DFT results

* Si, Sn_Si-Au_Si pair, +1 charge state, spin-1, near-C_3v symmetry: HSE06 hybrid DFT (remark: the ground state is unsure) total spin-up minus spin-down population of the Au atoms 0.32 electrons, total spin-up minus spin-down population of the Si atoms 1.67 electrons, total spin-up minus spin-down population of the Sn atoms 0.01 electrons